DFT results

harmonic transition-state theory on rev-vdW-DF2 run on the reaction SiBr2Cl* → SiBr2* + Cl* on Si-terminated NbSi2(10-12) (remark: this method missed its lab check on barriers) finished: log10 of the forward rate constant in s⁻¹ (200 °C) = 10.3, log10 of the forward rate constant in s⁻¹ (300 °C) = 10.7, log10 of the forward rate constant in s⁻¹ (400 °C) = 10.9, log10 of the backward rate constant in s⁻¹ (300 °C, per site at unit coverages) = 7.9
DFT-r2SCAN run on amorphous In-Ga-Zn oxide (In:Ga:Zn = 5:1:6), O atom (bonded to 2 In and 1 Ga; 3.07 Å from the defect) at an O vacancy holding one H (charge -1; as H on metal; the missing O was bonded to 4 In; nearest metals In at 1.7 Å, In at 2.2 Å, In at 2.3 Å, In at 2.6 Å and In at 3.7 Å) (remark: such values missed their lab check; a learned potential made the glass; it may ionize in a larger cell; metals trap two of the electrons, and in HSE06 such forms are almost never as stable as charge +1) finished: quadrupole coupling C_Q of ¹⁷O = 2.56 MHz, field-gradient asymmetry η = 0.38